Calculated properties

With r²SCAN, we obtain for monoclinic HgBeS<sub>2</sub> (Cm, #8) a largest electro-optic tensor element r<sub>ij</sub> of 10.3 pm/V, a largest product of the cubed refractive index and the Pockels coefficient of 182 pm/V and a highest n³r normalized by the relative permittivity in the field direction of 10.5 pm/V.
With r²SCAN, we obtain for 15R-SiC (R3m) a largest electro-optic tensor element r<sub>ij</sub> of 0.34 pm/V, a largest product of the cubed refractive index and the Pockels coefficient of 5.74 pm/V and a highest n³r normalized by the relative permittivity in the field direction of 0.58 pm/V.